First-principles data

vacuum-separated ZrO2 (100) slab containing 6 cation planes and constructed from the antipolar orthorhombic structure (space group Pbca), top and bottom surfaces each with 2 NH3 added per 27 Å², Miller indices of the 10.1 × 5.3 × 5.1 Å cell; LDA on r²SCAN+rVV10 geometries (remark: not checked against measurements; the bare film is only metastable); adsorption energy per NH3 relative to the bare film (negative if favorable) -1.589 eV